DFT results

| Compound | Space group | Method | Remark | Magnetic moment [μB/atom] | observed |
|---|---|---|---|---|---|
| 12R-CrNaCs2F6 | - | r²SCAN+U | the magnetic order is undecided | 0.30 | - |
| CdCu2GeTe4 | I-42m | DFT-HSE06 | - | 0.00 | - |
| SnLiF3 | R3m | r²SCAN+rVV10 | - | 0.00 | - |
| TaTi3Ge2C2 | P3m1 | DFT-r2SCAN | - | 0.00 | - |
| SnAg3Te3 | P21/c | r²SCAN+rVV10 | - | 0.00 | - |
| hcp Ni | P63/mmc | DFT-r2SCAN | - | 0.73 | Ni (fcc, Fm-3m): saturation moment per atom = 0.62 μB |
| Heusler FeCo2Si | - | DFT-r2SCAN | - | 1.50 | saturation moment per atom = 1.5 μB (L2_1 Heusler) |
| Ga3Ca5 | I4/mcm | DFT-r2SCAN | the magnetic order is undecided | 0.02 | - |
| CeIr2P2 | P4/nmm | DFT-r2SCAN | - | 0.00 | - |
| Al4Ti8CN3 | P-3m1 | DFT-r2SCAN | - | 0.00 | - |
| Bi4Te5S | Cm | rev-vdW-DF2 | - | 0.00 | - |
| Rb2Cs2O | Pbam | rev-vdW-DF2 | - | 0.00 | - |
| CuCd2GaTe4 | I-4 | r²SCAN+rVV10 | - | 0.00 | - |
| Nb5Si3 | I4/mcm | DFT-r2SCAN | - | 0.00 | - |
| Y3AlO | Pm-3m | r²SCAN+U | - | 0.00 | - |
| Sc4AsSe3 | I4/mmm | DFT-r2SCAN | - | 0.00 | - |